Calculated properties

Q: What does optB88-vdW//rev-vdW-DF2 give for the reaction SiH2I2* → SiHI2* + H* on Si-terminated Mo3Si(110) precovered with 17.0 O per nm² (1.35 nm² cell) (remark: the same calculation in rev-vdW-DF2 missed its lab check on clean surfaces' barriers; the layer has a lower arrangement that the search missed; the barrier may be too high, as the path starts above the reactants' lowest state; the saddle has no imaginary mode on a rigid slab; the surface itself rearranges; counts from the reactant's rearranged layer; the top may be too high, as its layer is in a higher form than the reactant's; the search may have missed a lower arrangement of the layer; may include a further rebuilding of the surface; the saddle is mainly another motion than the bond's breaking; it binds differently on the clean surface)?
A: The energy of the transition state less that on the clean surface, both relative to the gas is 1.54 eV.

Q: What does HSE06 ΔSCF on r2SCAN geometries give for a Zn atom (with a share of the trapped electrons; neighbours O at 1.96 and 1.98 Å; nearest metal Zn at 2.35 Å; 3.87 Å from the defect) at interstitial H (charge -1; as a hydroxyl; nearest metals Zn at 2.4 Å, Zn at 2.5 Å, Zn at 2.6 Å, Zn at 2.6 Å and Zn at 2.8 Å) in amorphous Ga-Zn oxide (Ga:Zn = 1:5) (remark: not checked against measurements; a learned potential made the glass; it may ionize in a larger cell; metals trap two of the electrons, and in HSE06 such forms are almost never as stable as charge +1; includes a lasting rearrangement of the glass; without the cell's charged background, about 0.2 eV higher per unit of positive charge)?
A: The core-level Zn 2p binding-energy shift (relative to its element's mean in the defect-free film) is 0.03 eV.

Task: estimate the HSE06 ΔSCF on r2SCAN geometries result for the arsenic–gallium complex (As_Ge–Ga_Ge) in rutile GeO2 [#136] (charge 0, atom: O with 1 As at 1.80 Å, 1 Ge at 1.92 Å and 1 Ga at 1.97 Å, 1.8 Å from the defect) (remark: such values missed their lab check).
Answer: core-level O 1s binding-energy shift (relative to the perfect crystal) 0.05 eV

Task: estimate the B3LYP-D4/C-PCM result for the aqueous cleavage of the Sn-O bond of SnF3-OSi(OH)3 (a cluster model of a silicate of Sn) by HCl (3 further explicit waters, etchant at 1 mol/L, its parts already together, a path on which the metal first binds the new group) (remark: this method missed its lab check; the metal has fewer neighbors than in many solids, so may react far more easily than its film; the metal may hold too few waters; ωB97M-V's barriers on metals are below measured ones; forms with a further bridge, which can be much lower, were left out).
Answer: Gibbs energy rise at 25 °C (between the two points that set ωB97M-V's barrier) 61.4 kJ/mol

Q: What does PBEsol on HSE06 geometries give for the sulfur–titanium complex (S_C–Ti_Si) in 4H-SiC (4H polytype, charge 0, spin 1, on the quasi-cubic site of C and the quasi-cubic site of Si, about C3v symmetry, nucleus: Si with 4 C at 1.83 to 1.94 Å, 2.71 Å from the atom with the most spin, mean of 3 alike) (remark: the isotropic part lacks core polarization)?
A: The isotropic ²⁹Si hyperfine coupling a is -13.8 MHz and the axial ²⁹Si hyperfine coupling b (A∥ = a + 2b) is -0.25 MHz.

Task: estimate the PBEsol on r2SCAN+rVV10 geometries result for an Al(001) top electrode / P4mm PbTiO3(001) / SrO-terminated SrRuO3(001) bottom electrode stack under short-circuit conditions (17 cation planes ending in TiO2, cubic perovskite SrRuO3 and fcc Al electrodes coherently matched to the film, abrupt single-domain model, P pointing from the top interface toward the bottom) (remark: not checked against measurements; an electrode reconstructed; carriers spilled into the film in r2SCAN+rVV10, so barriers and fields reflect a pinned band edge, not the interface).
Answer: out-of-plane electric field in the film (negative if it opposes the polarization) -0.2 MV/cm

Task: estimate the HSE06 on r2SCAN+rVV10 geometries result for Ca/Hf co-substituted wurtzite AlN with cation-site fractions of 16.7% Ca and 16.7% Hf ((0001) film, equibiaxial strain -3%, one SQS realization (Al32Ca8Hf8N48), lowest unconstrained path found for polarization switching in 48 f.u.).
Answer: calculated band gap (at the transition state) 3.20 eV

Q: What does HSE06 ΔSCF on r2SCAN+rVV10 geometries give for an Ir atom (in C6H8Ir; bonded to 4 C, and to O of the surface) of the adsorbed product of the step O-H* + Ir(MeCp)(chd) → O-Ir(chd)* + MeCpH (chd = 1,3-cyclohexadiene) on (101)-oriented α-cristobalite SiO2 with a single-silanol surface concentration of 4.9 × 10¹⁴ cm⁻² (adsorbed at a surface density of 0.61 × 10¹⁴ per cm²) (remark: not checked against measurements; the product may have lower forms; less sure for a transition metal in a compound)?
A: The core-level Ir 4f7/2 binding-energy shift (relative to Ir bonded to 9 C in gaseous Ir(MeCp)(chd)) is 0.58 eV.

Q: What does LAK on r2SCAN geometries give for an O atom (bonded to 3 Ga; 3.15 Å from the defect) at an O vacancy (charge +2; the missing O was bonded to 1 In and 2 Ga; nearest metals In at 2.3 Å, Ga at 2.5 Å, Ga at 2.9 Å, Ga at 3.1 Å and Ga at 3.3 Å) in amorphous In-Ga oxide (In:Ga = 1:5) (remark: such values missed their lab check; a learned potential made the glass; includes a lasting rearrangement of the glass)?
A: The quadrupole coupling C_Q of ¹⁷O is 5.61 MHz.

Q: What does r2SCAN+rVV10 give for Pca2₁ Hf0.5Zr0.5O2 with 6.25% Er on cation sites, compensated by vacancies on 1.56% of O sites ((001)-oriented film at +2% epitaxial strain, biaxial, one Hf15Zr15Er2O63 special quasirandom structure, uniform switching through the Pbcm phase, oxygen ions passing through the cation planes) (remark: 4f levels left out)?
A: The volume per cation site (at the transition state) is 33.68 Å³ and the calculated band gap (at the transition state) is 3.53 eV.

Q: What does optB88-vdW//rev-vdW-DF2 give for the reaction SiH4* → SiH3* + H* on Si-terminated NiSi2(111) precovered with 13.0 Ni per nm² (1.15 nm² cell) (remark: the same calculation in rev-vdW-DF2 missed its lab check on clean surfaces' barriers)?
A: The activation barrier from the adsorbed reactant is 0.09 eV, the reverse activation barrier from the separately adsorbed products is 0.38 eV and the energy of the transition state relative to the gas-phase reactant is -1.24 eV.

Q: What does r2SCAN on HSE06 geometries give for the phosphorus–hydrogen complex (P_Si–H_i) in zircon-type HfSiO4 (charge -1, spin 1/2, about C1 symmetry, nucleus: Hf with 8 O at 2.09 to 2.33 Å, 3.76 Å from the atom with the most spin) (remark: this charge is never the stable one; the isotropic part lacks core polarization)?
A: The isotropic ¹⁷⁷Hf hyperfine coupling a is 9.20 MHz and the axial ¹⁷⁷Hf hyperfine coupling b (A∥ = a + 2b) is 1.40 MHz.